Simulation summary

1. rhombohedral LaAlO3(11-20) on top of Cu2GeS3(010): r2SCAN+rVV10 with HSE06 band edges valence offset (film less substrate) -3.47 eV, conduction offset (film less substrate) 0.548 eV
2. CaZrO3(010) on top of Bi2OS2(001): r2SCAN+rVV10 with HSE06 band edges valence offset (film less substrate) -1.93 eV, conduction offset (film less substrate) 2.76 eV
3. hexagonal Si3N4(10-10) on top of Bi2GeTe4(0001): r2SCAN+rVV10 with HSE06 band edges valence offset (film less substrate) -1.56 eV, conduction offset (film less substrate) 3.89 eV
4. monoclinic Al2O3(100) on top of ZnTe(110): r2SCAN+rVV10 with HSE06 band edges valence offset (film less substrate) -2.52 eV, conduction offset (film less substrate) 2.08 eV
5. BaCu2S2(100) on top of Ta3N5(001): r2SCAN+rVV10 with HSE06 band edges valence offset (film less substrate) 0.342 eV, conduction offset (film less substrate) 0.138 eV
6. c-BN(100) on top of GaAs(100), fit 2: r2SCAN+rVV10 with HSE06 band edges valence offset (film less substrate) -2.61 eV, conduction offset (film less substrate) 1.88 eV
7. ScPtSb(110) on top of KF(100): r2SCAN+rVV10 with HSE06 band edges valence offset (film less substrate) 7.39 eV, conduction offset (film less substrate) -0.232 eV
8. RhF3(0001) on top of Ca3BN3(110): r2SCAN+rVV10 with HSE06 band edges valence offset (film less substrate) -2.05 eV, conduction offset (film less substrate) -0.142 eV